Q: What does r2SCAN+rVV10 give for TlNaK2Cl6 (space group P2_1/c, no. 14)?
A: The splitting of the top two valence bands is 0.00 eV.

Task: estimate the r2SCAN+U result for V2CuTe2O10 (space group P-1, no. 2).
Answer: electron occupation of the 5p subshell per tellurium atom 1.8, barycentre of the filled part of the Te 5p band referenced to the valence band edge Ev -4.49 eV, electron occupation of the 2p subshell per oxygen atom 4.9 and barycentre of the filled part of the O 2p band referenced to the valence band edge Ev -2.94 eV

Task: estimate the r2SCAN+rVV10 result for CuK4RbO2Se (space group P4/mmm, no. 123).
Answer: electron occupation of the 4p subshell per rubidium atom 5.9, barycentre of the filled part of the Rb 4p band referenced to the valence band edge Ev -11.58 eV, electron occupation of the 3p subshell per potassium atom 5.9, barycentre of the filled part of the K 3p band referenced to the valence band edge Ev -14.18 eV, electron occupation of the 3d subshell per copper atom 9.5 and barycentre of the filled part of the Cu 3d band referenced to the valence band edge Ev -1.82 eV

Task: estimate the HSE06 hybrid DFT result for Ag2RbCs3P2 (space group Pm, no. 6).
Answer: theoretical band gap 1.6 eV

Q: What does r2SCAN meta-GGA give for Zn2CuSc (space group Cmcm, no. 63)?
A: The principal component of the electric field gradient at the scandium site is 1.86 ×10²¹ V/m², the quadrupole asymmetry parameter for scandium is 0.11, the magnitude of e²qQ/h at the Sc site is 9.87 MHz, the maximum scandium nuclear quadrupole resonance (NQR) frequency is 2.11 MHz, the principal component of the electric field gradient at the copper site is 4.09 ×10²¹ V/m² and the quadrupole asymmetry parameter for copper is 0.32.

Q: What does r2SCAN meta-GGA give for Ni12Er2As7 (space group P-6, no. 174)?
A: The Er 5d PDOS at EF (states/eV/Er atom) is 0.46, the Ni 3d PDOS at EF (states/eV/Ni atom) is 0.61, the As 4s PDOS at EF (states/eV/As atom) is 0.024 and the As 4p PDOS at EF (states/eV/As atom) is 0.30.

Q: What does r2SCAN+rVV10 give for Co2Y5Te2 (space group Cmcm, no. 63)?
A: The average atomic basin volume of yttrium from Bader analysis is 19.4 Å³, the average atomic basin volume of cobalt from Bader analysis is 24.4 Å³ and the average atomic basin volume of tellurium from Bader analysis is 39.1 Å³.

Task: estimate the r2SCAN+rVV10 result for Sb17S27 (space group P1, no. 1).
Answer: Sb 5s PDOS at EF (states/eV/Sb atom) 0.093, Sb 5p PDOS at EF (states/eV/Sb atom) 0.029 and S 3p PDOS at EF (states/eV/S atom) 0.17

Q: What does r2SCAN meta-GGA give for NiZrGe2 (space group P4/nmm, no. 129)?
A: The principal component of the electric field gradient at the zirconium site is -1.69 ×10²¹ V/m², the quadrupole asymmetry parameter for zirconium is 0.00, the magnitude of e²qQ/h at the Zr site is 7.19 MHz, the maximum zirconium nuclear quadrupole resonance (NQR) frequency is 2.16 MHz, the principal component of the electric field gradient at the nickel site is -1.24 ×10²¹ V/m² and the quadrupole asymmetry parameter for nickel is 0.00.

Q: What does r2SCAN meta-GGA give for BiIn6Mg2 (space group C2/m, no. 12)?
A: The D_calc is 6.82 g/cm^3.

Q: What does r2SCAN meta-GGA give for Mn5Si3-type Zr5Si3 (space group P6_3/mcm, no. 193)?
A: The CIELAB lightness L* is 76, the redness (a*) is 2, the CIELAB b* is -1 and the C* is 2.

Q: What does r2SCAN+rVV10 give for Ni2PtS6 (space group C2/m)?
A: The volume per atom is 18 Å3/atom.

Task: estimate the r2SCAN meta-GGA result for GaCu2BaS4 (space group I-42m, no. 121).
Answer: volume per atom 21 Å3/atom

Task: estimate the r2SCAN+rVV10 shifted to the HSE06 gap result for C7H13Cl2Mo2NO6 (space group P-1, no. 2).
Answer: n∞ 1.88, electronic contribution to the dielectric constant 3.54, refractive index at a wavelength of 589 nm 1.94, long-wavelength birefringence 0.281, 589 nm birefringence 0.351 and Abbe no. 17

Task: estimate the r2SCAN meta-GGA result for Al5Rh4Ti (space group P4/mmm, no. 123).
Answer: volume per atom 14 Å3/atom

Q: What does r2SCAN+rVV10 give for Cs2YCuBr6 (space group Fm-3m)?
A: The hull distance is 29 meV/atom, the cohesive energy is 3.67 eV atom⁻¹ and the D_calc is 4.64 g/cm^3.